Calculated properties

crystal & symmetry & case & method & remark & result \\
\hline
MgSrCaFeO$_6$ & F$\bar{4}$3m, cubic & - & r²SCAN & - & density of states N(E) averaged over approximately E$_F$ ± 0.2 eV 0.308 states/eV per atom; electron spin polarization in an energy window around E$_F$ -99.85 %; maximum atom-resolved spin moment 2.380 μB \\
Cu2Ge3 & P63/mmc & - & LDA & - & density of states N(E) averaged over approximately E$_F$ ± 0.2 eV 0.389 states/eV per atom \\
Ag2Cu2Al & Imm2 & -3% uniaxial strain along [100] & r²SCAN & - & density of states N(E) averaged over approximately E$_F$ ± 0.2 eV 0.256 states/eV per atom; uniaxial stress σ (positive in tension) -1.401 GPa \\
Mn4GaPb3 & R3 & - & GGA-PBEsol & - & density of states N(E) averaged over approximately E$_F$ ± 0.2 eV 0.835 states/eV per atom; electron spin polarization in an energy window around E$_F$ -47.80 %; maximum atom-resolved spin moment 2.837 μB \\
Ca$_2$La$_2$Pd$_2$CuAg & Cm, monoclinic & at 1.5 GPa & GGA-PBEsol & - & density of states N(E) averaged over approximately E$_F$ ± 0.2 eV 0.680 states/eV per atom \\
TaPd & P4/nmm, tetragonal & - & vdW-DF3-opt1 & - & density of states N(E) averaged over approximately E$_F$ ± 0.2 eV 0.579 states/eV per atom; average Fermi velocity 4.389 10⁵ m/s; G$_{Hill}$ 63.81 GPa; E$_{VRH}$ 174.8 GPa; elastic modulus C$_{11}$ 263.1 GPa; elastic modulus C$_{12}$ 237.8 GPa \\
Pd$_4$PtSe & C2/m, monoclinic & - & vdW-DF-cx & - & density of states N(E) averaged over approximately E$_F$ ± 0.2 eV 0.770 states/eV per atom \\
ScPd$_2$Ga & Cmcm, orthorhombic & - & GGA-PBEsol & - & density of states N(E) averaged over approximately E$_F$ ± 0.2 eV 0.478 states/eV per atom; G$_{Hill}$ 44.79 GPa; E$_{VRH}$ 121.2 GPa; ν$_H$ 0.353; longitudinal sound speed in the polycrystalline material 4.838 km/s; shear sound speed (polycrystalline) 2.305 km/s \\
Ga$_2$Bi$_2$Se$_5$ & P$\bar{3}$m1, trigonal & - & TM & - & density of states N(E) averaged over approximately E$_F$ ± 0.2 eV 0.200 states/eV per atom \\
AuAg$_2$Se$_2$ & C2/m, monoclinic & - & r²SCAN & - & density of states N(E) averaged over approximately E$_F$ ± 0.2 eV 0.140 states/eV per atom \\
BaYAs & I4/mmm, tetragonal & - & HSE & - & density of states N(E) averaged over approximately E$_F$ ± 0.2 eV 0.787 states/eV per atom \\
CsPtF6 & R-3m & - & WC & - & density of states N(E) averaged over approximately E$_F$ ± 0.2 eV 1.584 states/eV per atom \\
VFe3 & I4/mmm & - & r2SCAN+rVV10 & doubtful & density of states N(E) averaged over approximately E$_F$ ± 0.2 eV 0.436 states/eV per atom; average Fermi velocity 4.470 10⁵ m/s; electron spin polarization in an energy window around E$_F$ -38.12 %; maximum atom-resolved spin moment 2.688 μB \\
CaNiSn & P4/nmm, tetragonal & uniaxially strained by -2% along [001] & TPSS & - & density of states N(E) averaged over approximately E$_F$ ± 0.2 eV 0.713 states/eV per atom \\
TiIr$_2$Ga & I4/mmm, tetragonal & - & MS1 & - & density of states N(E) averaged over approximately E$_F$ ± 0.2 eV 0.240 states/eV per atom; average Fermi velocity 7.587 10⁵ m/s \\
HfNi$_3$Si$_4$ & Pm, monoclinic & (010) biaxial strain, ε = -4.5% & GGA-PBEsol & - & density of states N(E) averaged over approximately E$_F$ ± 0.2 eV 0.458 states/eV per atom; energy relative to the unstrained structure 46.64 meV/atom; average of the two in-plane principal stresses (tension taken as positive) -12.25 GPa \\
IrRh$_6$In & P4/mmm, tetragonal & uniaxially strained by -1.5% along [001] & rev-vdW-DF2 & - & density of states N(E) averaged over approximately E$_F$ ± 0.2 eV 0.904 states/eV per atom \\
Lu$_3$RhO & R$\bar{3}$c, rhombohedral & - & GGA-PBEsol & - & density of states N(E) averaged over approximately E$_F$ ± 0.2 eV 0.862 states/eV per atom \\
Au3AgIn3Sb2 & I-4m2 & -3% biaxial strain in the (110) plane & HSE & - & density of states N(E) averaged over approximately E$_F$ ± 0.2 eV 0.240 states/eV per atom; average of the two in-plane principal stresses (tension taken as positive) -2.193 GPa \\
NiZn$_7$ & Fm$\bar{3}$m, cubic & (111) biaxial strain, ε = -1.2% & r2SCAN-L & - & density of states N(E) averaged over approximately E$_F$ ± 0.2 eV 0.257 states/eV per atom \\
FeCoPtNi & P2/m, monoclinic & - & r²SCAN & - & density of states N(E) averaged over approximately E$_F$ ± 0.2 eV 0.579 states/eV per atom; average Fermi velocity 4.314 10⁵ m/s; electron spin polarization in an energy window around E$_F$ -46.56 %; maximum atom-resolved spin moment 3.098 μB \\
V$_4$CrIr$_5$ & P4/mmm, tetragonal & - & optB88-vdW & - & density of states N(E) averaged over approximately E$_F$ ± 0.2 eV 1.081 states/eV per atom \\
La$_2$Ni$_4$AlSi$_3$ & P$\bar{4}$m2, tetragonal & - & BEEF-vdW & - & density of states N(E) averaged over approximately E$_F$ ± 0.2 eV 0.700 states/eV per atom \\
In2Ga2AsSb3 & R-3m & -2.25% uniaxial strain along [0001], other dimensions held & AM05 & doubtful & density of states N(E) averaged over approximately E$_F$ ± 0.2 eV 0.583 states/eV per atom \\
ScTa5 & Cm & at 1 GPa & HSEsol+SOC & - & density of states N(E) averaged over approximately E$_F$ ± 0.2 eV 0.711 states/eV per atom \\
SnSi2 & P6422 & - & WC & doubtful & density of states N(E) averaged over approximately E$_F$ ± 0.2 eV 0.533 states/eV per atom \\
Y$_2$RePt$_3$Si$_4$ & P$\bar{4}$m2, tetragonal & - & LDA & - & density of states N(E) averaged over approximately E$_F$ ± 0.2 eV 0.368 states/eV per atom \\
Rh$_4$Ni$_2$In$_2$BC & I4/mmm, tetragonal & - & vdW-DF-C09 & - & density of states N(E) averaged over approximately E$_F$ ± 0.2 eV 0.476 states/eV per atom \\
Hf6NiAs2 & P-62m & - & HISS & - & density of states N(E) averaged over approximately E$_F$ ± 0.2 eV 0.403 states/eV per atom \\
UCoGa & P$\bar{6}$2m, hexagonal & (0001) biaxial strain, ε = +0.8% & LDA & - & density of states N(E) averaged over approximately E$_F$ ± 0.2 eV 1.534 states/eV per atom; electron spin polarization in an energy window around E$_F$ 47.81 %; maximum atom-resolved spin moment 0.890 μB \\
Zr$_2$MoSi$_2$ & C2/m, monoclinic & - & r2SCAN+rVV10 & - & density of states N(E) averaged over approximately E$_F$ ± 0.2 eV 0.475 states/eV per atom \\
Ba2IrAu & R3m & -2.4% biaxial strain in the (0001) plane & GGA-PBEsol & doubtful: the average over energy may be far from the value at the Fermi level itself, and can even change the other way & density of states N(E) averaged over approximately E$_F$ ± 0.2 eV 0.687 states/eV per atom \\